## ZnEt2 adsorbed on bare amorphous InGaZnO4, coverage 0.86 per nm², reacted: split into ZnC2H5 (on O) and C2H5 (on In), 1 Zn-C bond opened
HSE06-D3//r2SCAN+rVV10 results
remark: not checked against measurements; one small patch, and a learned potential made the glass; other products may be lower
ΔE_ads, reactive, from the gas phase (exothermic < 0): -2.79 eV

## CF2 on the Si(100)-(2×1):F surface, one F on every dimer atom, coverage 0.85 per nm², reacted: its C on 2 Si, inserted into a surface bond, and in the surface 1 Si-Si bond opened
HSE06-D3//r2SCAN+rVV10 results
remark: not checked against measurements; other products may be lower
ΔE_ads, reactive, from the gas phase (exothermic < 0): -2.49 eV